Ca2Ta2O7 (Fd-3m), +1% uniaxial strain along [110], other dimensions held by r2SCAN meta-GGA → orientationally averaged effective hole mass (harmonic average) 1.715 m0, elastic strain energy 1.059 meV per atom, uniaxial stress (tension positive) 3.054 GPa
α-N (Pa-3), P = 2 GPa by DFT-LDA (remark: doubtful) → orientationally averaged effective hole mass (harmonic average) 6.022 m0